Simulation summary

compound	symmetry	case	method	remark	result
La2O3	P-3m1, No. 164	A-type structure, in shear on (0001) along [-12-10], other stresses relaxed	r2SCAN	the structure may change to another form before the highest stress; the indices depend on the axes' setting, which may be turned 180° about c from the usual one	shortest La–O bond length at peak stress among bonds present in the unstrained crystal 2.35 angstrom; longest La-O distance at maximum stress among pairs that are neighbours in the undeformed lattice 4.28 angstrom
gas-phase reaction MgClI → MgCl + I	-	-	ωB97M(2)//PBE0-D3(BJ)	not checked against measurements	enthalpy of bond dissociation at 298 K 318.4 kJ/mol
a-SiO2	-	reaction Si-O + HCl → Si-Cl + H-O of one molecule with one Si-O bond, scission of a representative 1.62 Å bond, with 4 O around the attacked silicon and 2 Si subtending 140° at the leaving oxygen	PBE0-D3(BJ) on r2SCAN+rVV10 geometries	the same calculation in r2SCAN+rVV10 missed its lab check on reaction energies; a learned potential made the glass; the attacked bond doesn't fully break	reaction energy ΔE referenced to the isolated molecule and the bare glass, negative if favorable 1.18 eV
NbP	I41md, No. 109	-	optB88-vdW//rev-vdW-DF2	not checked against measurements	ΔHf(298 K) from Nb(s) and P(s, black), harmonic approximation -1.002 eV atom⁻¹
bare (110) face of tungsten	-	reaction Hf(NMe2)4 → Hf(NMe2)3* + NMe2* (Hf(NMe2)4 = tetrakis(dimethylamido)hafnium) at a full inhibitor layer of butylamine (bound by BuNH2 → C4H10N* + ½ H2; 6.1 per nm²), lateral cell area: 1.48 nm²	r2SCAN+rVV10	not checked against measurements; a surface atom is drawn up, over an unknown barrier; from a constrained structure, not a true saddle	energy of the transition state with respect to the separated reactants 8.96 eV; activation barrier from the adsorbed state 9.56 eV; inhibitor-induced shift in transition-state energy (inhibited minus uninhibited surface, each at its best site) 12.54 eV
initially clean bixbyite Y2O3(111) with 6.2 O atoms per nm² each replaced by 2 Cl	-	removal of one surface atom as YCl3(g), lateral cell area of 1.94 nm²	RPBE//r2SCAN+rVV10	not checked against measurements; a rebuilt layer, which a real surface needn't reach; an upper bound	energy of removal at the most favourable site found, using surface ligands where any are needed 1.66 eV
Cl2* -> 2 Cl* on Si-terminated NbSi2(10-12)	-	-	harmonic transition-state theory on RPBE//rev-vdW-DF2	no saddle, as the path falls straight to the products; a reactant or product has no intact minimum	log₁₀(k_−1/s⁻¹), reverse step, per site with θ = 1 for each reacting adsorbate, T = 300 °C -17.1
gaseous SiFClBrI⁺	-	doublet, cation of: bromochlorofluoroiodosilane	ωB97X-D3(BJ)	-	Si–F interatomic distance 1.559 angstrom; Si–Cl interatomic distance 1.965 angstrom; Si–Br interatomic distance 2.181 angstrom; Si–I interatomic distance 2.460 angstrom; Br–Si–Cl interatomic angle 117 °; Br–Si–F interatomic angle 113 °